Simulation summary

Formula	Space group	System	Functional	Remark	Mean outward displacement of first-shell atoms from the defect site [Å]	Largest atomic shift in the host crystal [Å]
Ni2Cu3Al3	P-62m	neutral aluminum on the nickel site (Al_Ni), 24 atoms per supercell	r2SCAN meta-GGA	-	0.035	0.220
NaBeP	P63/mmc	neutral phosphorus on the beryllium site (P_Be), 54 atoms per supercell	r2SCAN meta-GGA	-	0.126	0.162
CrFe4Rh	F-43m	neutral rhodium-site vacancy (V_Rh), 24 atoms per supercell	r2SCAN meta-GGA	-	0.022	0.049
Zn4SSeTe2	R3m	neutral tellurium-site vacancy (V_Te) (site 2 of 2), 32 atoms per supercell	HSE06 hybrid DFT	-	-0.281	0.532
Sr2CrNbO6	C2/m	neutral strontium-site vacancy (V_Sr), 30 atoms per supercell	r2SCAN meta-GGA	not the ground state	0.054	0.212
HfNi4P2	P42/mnm	neutral phosphorus on the nickel site (P_Ni), 28 atoms per supercell	r2SCAN meta-GGA	-	-0.023	0.425
ScCo2In	P4/mmm	neutral scandium on the indium site (Sc_In), 32 atoms per supercell	r2SCAN meta-GGA	-	-0.003	0.065
Ta2Ru	Cmcm	neutral tantalum-site vacancy (V_Ta) (next to 4 Ru and 10 Ta), 36 atoms per supercell	r2SCAN meta-GGA	-	-0.034	0.090
BeHg6Te7	R3	neutral tellurium-site vacancy (V_Te) (site 1 of 3), 28 atoms per supercell	DFT (PBEsol)	-	-0.248	2.176
Pb5CdSe3Te3	P1	neutral lead-site vacancy (V_Pb) (next to 5 Se and 1 Te), 24 atoms per supercell	DFT (PBEsol)	-	0.053	0.164
Ni4Ga3Ge	R3	neutral germanium on the nickel site (Ge_Ni) (next to 6 Ga, 1 Ge and 6 Ni), 32 atoms per supercell	r2SCAN meta-GGA	-	0.053	0.187
LaRh6Ge4	P-6m2	neutral germanium-site vacancy (V_Ge) (9-fold site), 33 atoms per supercell	r2SCAN meta-GGA	-	-0.096	0.175
AgSn2TeSe3	R-3m	neutral tin on the tellurium site (Sn_Te), 28 atoms per supercell	DFT (PBEsol)	-	-0.086	0.244
YNiP	P63/mmc	neutral phosphorus-site vacancy (V_P), 36 atoms per supercell	r2SCAN meta-GGA	-	-0.044	0.070
HfV6P4	P-6m2	neutral phosphorus-site vacancy (v_P) (6-fold site), 33 atoms per supercell	r2SCAN meta-GGA	-	-0.006	0.161
Cr2TiZr2N5	R3m	neutral Cr vacancy (site 1 of 2), 40-atom cell	DFT (PBEsol)	not the ground state	0.087	0.112
HfFePd6	P4/mmm	neutral iron on the palladium site (Fe_Pd) (next to 4 Hf and 8 Pd), 32 atoms per supercell	DFT (PBEsol)	-	-0.024	0.046
SrCoO2Br	Cmcm	neutral oxygen-site vacancy (V_O), 30 atoms per supercell	r2SCAN meta-GGA	-	-0.030	0.144
TaVPt14	P4/mmm	neutral vanadium on the platinum site (site 5 of 5), 32 atoms per supercell	r2SCAN meta-GGA	-	-0.045	0.118
ScZn2SbO6	R3	neutral antimony-site vacancy (V_Sb), 40 atoms per supercell	r2SCAN meta-GGA	-	0.186	0.321
BeCu2Cl4	I-42m	neutral chlorine-site vacancy (V_Cl), 35 atoms per supercell	r2SCAN meta-GGA	-	-0.700	1.056
ScRh3B4	P63/m	neutral rhodium-site vacancy (V_Rh), 32 atoms per supercell	r2SCAN meta-GGA	-	-0.004	0.271
Nb2PtGa3	P63/mmc	neutral Pt vacancy, 36-atom cell	r2SCAN meta-GGA	-	-0.218	0.239
InGa3N2Sb2	R3m	neutral antimony on the indium site (Sb_In), 32 atoms per supercell	r2SCAN meta-GGA	-	0.042	0.313
TiRh6Al5	Cmmm	neutral aluminum-site vacancy (V_Al) (site 1 of 3), 36 atoms per supercell	r2SCAN meta-GGA	-	0.001	0.056
Mg2BrI3	Pm	neutral iodine-site vacancy (V_I) (site 1 of 3), 24 atoms per supercell	r2SCAN+D3(BJ)	-	-0.094	0.153
Ga6AlSn	P4/mmm	neutral gallium on the tin site (Ga_Sn), 32 atoms per supercell	DFT (PBEsol)	-	-0.079	0.133
BaLaBi	I4/mmm	neutral lanthanum on the barium site (La_Ba), 30 atoms per supercell	r2SCAN meta-GGA	-	-0.086	0.093
LuBiO4	C2/c	neutral lutetium-site vacancy (V_Lu), 24 atoms per supercell	HSE06 hybrid DFT	-	0.260	0.606
W2Si	I4/mcm	neutral Si vacancy, 24-atom cell	r2SCAN meta-GGA	-	-0.073	0.085
Ba4Sb3	I-43d	neutral Ba vacancy, 28-atom cell	r2SCAN meta-GGA	-	-0.018	0.516
La2Ru3Co	R-3m	neutral ruthenium on the lanthanum site (Ru_La), 24 atoms per supercell	DFT (PBEsol)	-	-0.134	0.199